First-principles data

| Crystal | System | Functional | Remark | Transition level above valence band of InP (0/-1) [eV] |
|---|---|---|---|---|
| interstitial H near the interface of Al2O3 on In-terminated InP(001) | 9.1 Å into the InP from interface 1, the upper cation-terminated (001) face of InP against Al2O3, bonded to 1 P at charge +1, bonded to 1 In at charge -1 | DFT-r2SCAN | one site in one model; a metastable level in HSE06; its depth differs with its charge; the same calculation in HSE06 missed its lab check | 0.73 |